Task: estimate the HSE06 on r2SCAN+rVV10 geometries result for polar orthorhombic HfO2 doped with 6.25% Al (cation-site basis) with both compensating (1.56%) and uncompensated (1.56%) vacancies on the O sites (zero stress, single Hf30Al2O62 SQS, homogeneous polarization switching via the tetragonal phase) (remark: the tetragonal structure is distorted).
Answer: theoretical band gap (at the transition state) 2.10 eV

Q: What does ωB97M-V//ωB97X-D3(BJ) give for the gas-phase dissociative ionization e⁻ + AlMe2(iBu) → AlMe(iBu)⁺ + CH3 + 2 e⁻ (remark: not checked against measurements)?
A: The thermochemical threshold energy at 0 K is 9.26 eV.

Q: What does TASK give for L12 Cu3Au (remark: not checked against measurements)?
A: The ballistic conductance per area (across the (001) plane) is 0.816 ×10¹⁵ S/m², the ballistic conductance per area (across the (110) plane) is 0.871 ×10¹⁵ S/m², the ballistic conductance per area (across the (111) plane) is 0.866 ×10¹⁵ S/m² and the ballistic conductance per area (mean over all planes) is 0.849 ×10¹⁵ S/m².

Q: What does HSE06 give for scandium-doped wurtzite GaN, 33.3% of cation sites, column-ordered along the c direction (no external stress, supercell composition Ga32Sc16N48, one polar domain) (remark: not checked against measurements)?
A: The piezoelectric constant e33 is 1.53 C/m², the piezoelectric constant e31 is -0.48 C/m², the piezoelectric constant e15 is -0.26 C/m² and the piezoelectric constant e31,f of a clamped film is -1.20 C/m².

Q: What does ωB97X-D3(BJ) give for gaseous InMe2(StBu)⁻ (doublet, anion of: (tert-butanethiolato)dimethylindium)?
A: The shortest In-C distance (center to ligand) is 2.212 Å, the longest In-C distance (center to ligand) is 2.223 Å, the In-S distance is 2.528 Å, the C-In-C angle is 111 degrees, the smallest C-In-S angle is 100 degrees and the largest C-In-S angle is 109 degrees.

Task: estimate the r2SCAN result for a near-interface N-Si2 dangling bond in the Si3N4/Si(001) system (4.4 Å into the amorphous Si3N4 from interface 1, total charge 0, reaction: N• + H2 → N-H + H) (remark: one path at one site in one model; the products have a lower arrangement; only H's modes are counted; not checked against measurements).
Answer: zero-point correction to the forward barrier (with hydrogen) -0.133 eV, zero-point correction to the forward barrier (with deuterium) -0.094 eV, zero-point correction to the reverse barrier (with hydrogen) -0.075 eV, zero-point correction to the reverse barrier (with deuterium) -0.053 eV, zero-point correction to the reaction energy (with hydrogen) -0.058 eV and zero-point correction to the reaction energy (with deuterium) -0.041 eV

Q: What does r2SCAN+rVV10 with HSE06 band edges give for a substitutional As impurity at the In site in zincblende InP?
A: The transition level above valence band (+2/+1) is 0.47 eV, the transition level below conduction band (+2/+1) is 0.95 eV, the transition level above valence band (+1/0) is 0.85 eV and the transition level below conduction band (+1/0) is 0.57 eV.

Q: What does rev-vdW-DF2//r2SCAN+rVV10 give for the reaction Hf(hfac)3* + Hhfac(g) → Hf(hfac)4* + H* (on O) at a top Hf atom (originally bonded to 5 O) on bare amorphous HfO2 (1.19 nm² cell) (remark: not checked against measurements; a state may be metastable; crowded by its periodic images; one patch of a glass that a learned potential made)?
A: The reaction energy of the ligand's uptake is -0.66 eV.

Q: What does r2SCAN+rVV10//rev-vdW-DF2 give for the reaction RhCl(PF3)2* + Al* → Rh(PF3)2* + AlCl* on the Rh(211) surface (remark: this method puts whole depositions too far uphill; a bond is so stretched that an adsorbate may be little more than its pieces; the slab's lower magnetic state isn't used)?
A: The reaction energy (each species adsorbed separately) is -0.51 eV.

Task: estimate the r2SCAN+rVV10 result for a Cl atom (bonded to Ru of the surface) of intact adsorbed SnCl4 on RuAl(110) (clean surface) (surface concentration Γ = 1.00 nm⁻²) (remark: partly dissociated, with a bond stretched by over 18%; at best metastable, as a reacted form is lower).
Answer: bond length Cl-Ru (to the surface) 2.38 Å and height above the adsorbate-free surface's top heavy atom 2.5 Å

Q: What does r2SCAN-D4//ωB97X-D3(BJ) give for gaseous W(CO)2 (name: dicarbonyltungsten) (remark: the singlet is spin-contaminated, so the true gap is probably about twice this)?
A: The electronic energy of the singlet relative to the triplet is 0.20 eV.

Q: What does PBEsol give for an As interstitial in cubic MgO in Fm-3m, no. 225 (at the lowest point of the migration energy curve) (remark: not checked against measurements)?
A: The relaxation volume (charge -1, Fermi level at the valence band top) is 40.2 Å³ and the relaxation volume (charge -1, Fermi level at the conduction band bottom) is 30.4 Å³.

Task: estimate the HSE06 result for H-adatom-decorated Ta_Mo in isolated 1L 2H-MoSe2.
Answer: most stable charge with Fermi level in mid gap 0.00 e, highest stable charge 0.00 e and lowest stable charge -1 e

Q: What does r2SCAN+rVV10 give for an O atom (bonded to H and C, and to Ru of the surface; donating an H bond to O) of intact adsorbed iPrOH on Ru(0001)-(2×2) with 0.25 ML of O in hcp sites (surface concentration Γ = 0.99 nm⁻²)?
A: The bond length O-H is 0.97 Å, the bond length O-C is 1.47 Å, the bond length O-Ru (to the surface) is 2.19 Å, the hydrogen-bond length from H to its acceptor (donated to O) is 2.26 Å and the height above the adsorbate-free surface's top heavy atom is 1.0 Å.

Q: What does optB88-vdW//rev-vdW-DF2 give for the reaction Mo((CH3)3CNH)((CH3)3CN)(NH2)* → Mo((CH3)3CN)(NH2)* + (CH3)3CNH* on Mo/N-terminated β-Mo2N(001) (remark: the same calculation in rev-vdW-DF2 missed its lab check; the program warned about an electronic state)?
A: The activation barrier from the adsorbed reactant is 0.56 eV.

Task: estimate the transition-state theory on ωB97M-V//r2SCAN+rVV10 result for H2 adsorbed on amorphous Si3N4 with 4.3 NH2 and 4.3 NH per nm², carrying the product of Mo(CO)6 → Mo(CO)5* + CO (1.16 nm² cell, gas at 10 Pa) (remark: not checked against measurements; one patch of a glass that a learned potential made; the slab has a lower form).
Answer: log10 of the equilibrium fractional coverage by the intact molecule, ignoring reactions (250 °C) -7.4

Task: estimate the ωB97M-V/SMD//B3LYP-D4 result for Si-Si oxidation in SiH2(OH)-Si(GeH3)3 (SiGe model cluster) by H2O2(aq) (3 additional explicit water molecules, 1 M etchant, stepwise oxidation) (remark: this method missed its lab check).
Answer: Gibbs energy barrier at 25 °C (largest rise from the reactants or any minimum reached first) 97.7 kJ/mol, log10 of the Eyring rate per bond in s⁻¹ (25 °C, 1 mol/L of etchant) -4.3 and log10 of the second-order Eyring rate constant per bond in L mol⁻¹ s⁻¹ (25 °C, dilute limit) -4.3

Task: estimate the DD-PBE0 on HSE06 geometries result for a substitutional Cu impurity at the Si site in quartz (SiO2) in P3_221, no. 154 (charge -1, spin 1, about C2 symmetry, nucleus: Cu with 4 O at 1.81 to 1.82 Å, part of the defect and with the most spin).
Answer: net spin on the atom (in its Voronoi cell) 1.282 electrons

Q: What does RPBE//r2SCAN+rVV10 give for the etch step HF(g) → F (on 1 Ir) + H (on 1 Ir) (HF breaking its H-F bond) on clean Ir(111) slab (1.02 nm^2 surface supercell) (remark: not checked against measurements)?
A: The adsorption energy before reaction (negative if bound) is 0.11 eV and the reaction energy (from the separated reactants to the product) is 0.27 eV.

Task: estimate the PBE0-D3(BJ) result for the gas-phase reaction Si3H8 → SiH3SiHSiH3 + H (remark: not checked against measurements).
Answer: reaction enthalpy at 298 K 343.6 kJ/mol and reaction entropy at 298 K and 1 bar 124 J/(mol K)

Task: estimate the B2GP-PLYP-D3(BJ)//ωB97X-D3(BJ) result for the gas-phase ion-pair formation e⁻ + GaMe2(hfac) → GaMe2⁺ + hfac⁻ + e⁻ (hfac: hexafluoroacetylacetonato) (remark: not checked against measurements).
Answer: thermochemical threshold energy at 0 K 6.85 eV

Q: What does ωB97M-V//ωB97X-D3(BJ) give for gaseous SnPhCl3 (name: trichloro(phenyl)tin) (remark: not checked against measurements)?
A: The vertical ionization energy is 9.79 eV, the adiabatic ionization energy is 9.45 eV, the vertical electron affinity is 0.29 eV, the adiabatic electron affinity is 1.87 eV and the anion vertical detachment energy is 3.34 eV.

Q: What does r2SCAN+rVV10//rev-vdW-DF2 give for BHF2 on Mo(321) (remark: the same calculation in rev-vdW-DF2 missed its lab check on binding energies)?
A: The harmonic free energy of adsorption at 10 Pa (200 °C) is -0.21 eV, the harmonic free energy of adsorption at 10 Pa (300 °C) is 0.04 eV and the harmonic free energy of adsorption at 10 Pa (400 °C) is 0.28 eV.

Task: estimate the ωB97M-V//ωB97X-D3(BJ) result for the gas-phase ion-pair formation e⁻ + ZnMeCl → ZnMe⁺ + Cl⁻ + e⁻ (remark: not checked against measurements).
Answer: thermochemical threshold energy at 0 K 8.37 eV

Q: What does HSE06+rVV10 on r2SCAN+rVV10 geometries give for one Re atom on a free-standing 1H-MoS2 monolayer with a top-bottom S vacancy pair at the closest possible separation (remark: the same calculation in r2SCAN+rVV10 missed its lab check; a second code binds it more weakly)?
A: The binding energy (at its deepest site, against the free atom, positive if bound) is 4.43 eV and the energy relative to the free atom (at the transition state for passing through) is -2.23 eV.

Q: What does detailed balance with unit sticking on r2SCAN+rVV10//rev-vdW-DF2 give for HCl adsorbed on Si-terminated MnP-type RhSi(011) (axes b < a < c) (remark: the same calculation in rev-vdW-DF2 missed its lab check on binding energies)?
A: The log10 of the desorption rate constant in s⁻¹ (200 °C) is 10.4, the log10 of the desorption rate constant in s⁻¹ (300 °C) is 11.0 and the log10 of the desorption rate constant in s⁻¹ (400 °C) is 11.4.

Task: estimate the r2SCAN+rVV10 result for the band of the Ge-N stretch of NH2 bonded to Ge (mixed with the wag of NH2 bonded to Ge; the higher in wavenumber of 2 such; one mode per cell) at the reacting site after the step NH3(g) → NH2* + H* (at the two atoms of one dimer (bare Ge and bare Ge)) on otherwise H-terminated Si(001)-2×1 (supercell cross-section 2.4 nm²) (remark: the product may have lower forms).
Answer: mean length of the stretching bonds 1.862 Å, Cartesian force constant between the bond's two atoms (along the bond) 16.0 eV/Å² and share of the named motion in the band 48 %

Task: estimate the ωB97M-V//ωB97X-D3(BJ) result for the gas-phase dissociative electron attachment e⁻ + PGMEA → CH3OCH2C(CH3)OC(O)CH3 + H⁻ (parent molecule: 1-methoxy-2-propyl acetate) (remark: not checked against measurements).
Answer: thermochemical threshold energy at 0 K 3.40 eV

Q: What does rev-vdW-DF2 give for the reaction Zr(N(CH3)2)* + H* → Zr* + HN(CH3)2* on Si-terminated ZrSi2(021) (axes c < a < b)?
A: The Zr-N distance in the transition state (breaking bond) is 4.34 Å, the N-H distance in the transition state (forming bond) is 1.57 Å, the magnitude of the transition state's imaginary frequency (rigid slab) is 1014 cm-1, the net Bader charge on the adsorbate in the transition state is 0.25 e and the zero-point correction to the forward barrier is -0.06 eV.

Task: estimate the rev-vdW-DF2 result for NH on Se's site in free-standing monolayer 2H-WSe2 (remark: a lower bound, as the guest's own compounds aren't counted; not checked against measurements).
Answer: formation energy when neutral (W-rich, with N from N2 gas and H from H2 gas) -1.06 eV and formation energy when neutral (Se-rich, with N from N2 gas and H from H2 gas) -0.32 eV

Q: What does HSE06 give for Si dangling bond back-bonded to two Si and one O near the interface of the HfO2/SiO2/Si(001) stack (0.5 Å into the Si from interface 4, the lower (001) face of Si against SiO2, total charge 0, reaction: Si-H + H2O → Si-OH + H2) (remark: one path at one site in one model; the molecule starts bonded to another atom; not checked against measurements)?
A: The energy of the initial state relative to the neutral passivated site alone and H2O in the gas is -1.16 eV.

Task: estimate the PBEsol + Landauer transport result for Al substituting for Mo at the (112)[1-10] symmetric tilt grain boundary in C11b MoSi2 (1.22 solute atoms per nm²) (remark: the same calculation in r2SCAN missed its lab check on pure metals' clean boundaries; may not be converged; sensitive to the cell, as the crystal has few channels).
Answer: specific resistance added to the clean boundary's -4.7 fΩ m², specific resistance 8.96 fΩ m², mean electron reflection probability 56.4 % and Landauer conductance per area 0.06293 ×10¹⁵ S/m²